First-principles data

The (010) facet of CuGeTi in Pnma, No. 62 (7.6 Å slab) was studied in DFT (LDA), where its workfunction equals 4.51 eV.
ordered Ba0.5Sr0.5RuO3 in P6_3/mmc, No. 194 was studied in SevenNet-l3i5 (machine-learned potential), where its C44 equals 39.83 GPa, its highest phonon frequency at q = 0 for the cell used in the calculation equals 654.0 cm^-1, its polycrystalline Poisson's ratio ν (Hill average) equals 0.329, its longitudinal wave speed cL in a polycrystal equals 5.342 km/s, its polycrystalline transverse sound velocity equals 2.700 km/s and its Debye temperature from elastic constants equals 377.6 K.
Within DFT-PBEsol, the (11-20) surface of CdS in R3m (10.3 Å film) is found to have a conduction band minimum below the vacuum level of 4.37 eV. Experimentally, CdS (P63mc) has an electron affinity of 4.5 eV (n-type).
Within GAM, BiSc5 in Cmmm, No. 65 is found to have a DOS within ~0.2 eV of EF of 1.655 states/eV per atom.
Within DFT (r2SCAN), the (100) facet of Cu4Pt3 in C2/m, No. 12 (15.6 Å slab) is found to have a DOS within ~0.2 eV of EF of 0.591 states/eV per atom.
Within PET-OMat-S (machine-learned potential), AgMgSr2 in P4/mmm, No. 123 is found to have a bulk modulus B of 24 GPa.
The (100) facet of Rh5Ta4 in I4/mmm, No. 139 (16.8 Å slab) was studied in r2SCAN+SOC (remark: doubtful: it includes the strain energy of another functional's geometry), where its surface energy σ equals 2.78 J/m².
Within BLYP, a Va_Ni[0] center in Ca2Ni2Zn in Immm, No. 71 (40-atom simulation cell) is found to have a DOS within ~0.4 eV of EF of 0.552 states/eV per atom.
A N_i[0] center in Ca2Ga3MnPt4 in P-4m2, No. 115 (30-atom cell, μi = μi(pure element)) was studied in MACE-MPA-0 (machine-learned potential), where its E_f equals 0.57 eV.
Within hybrid DFT (HSE06), a neutral Pd vacancy in PdCu2Se4 in Imma (28-atom cell) is found to have a DOS within ~0.4 eV of EF of 0.330 states/eV per atom.
Within DFT (r2SCAN), the (110) surface of YScInAl in F-43m (5.0 Å film) is found to have a workfunction of 3.40 eV.
A neutral N vacancy (next to 1 Hf, 2 Ti and 3 Zr) in HfZr2TiN4 in C2/m (32-atom cell, from the pure elements) was studied in PET-OMAD-S (machine-learned potential), where its E_f equals 3.05 eV.